{"compound": "solid Hf(thd)3(NO3)", "system": "molecular crystal, P-1, Z = 2 (primitive cell), ordered model of the disordered structure", "method": "rev-vdW-DF2", "mean r(Hf–O) [Å]": 2.180, "minimum intermolecular O–H distance [Å]": 2.40, "shortest intermolecular hydrogen–hydrogen contact distance [Å]": 2.15, "shortest intermolecular carbon–carbon contact distance [Å]": 3.37}